Calculated properties

LAK on r2SCAN geometries gives an O atom (bonded to 2 Ga and 1 Zn; 2.88 Å from the defect) at interstitial H (charge -1; as H on metal; nearest metals Zn at 1.7 Å, In at 1.9 Å, Ga at 3.1 Å, Ga at 3.4 Å and Zn at 3.4 Å) in amorphous InGaZnO4 of low density (5.53 g/cm³) (remark: such values missed their lab check; a learned potential made the glass; usually not the lowest form at this charge) a quadrupole coupling C_Q of ¹⁷O of 5.24 MHz.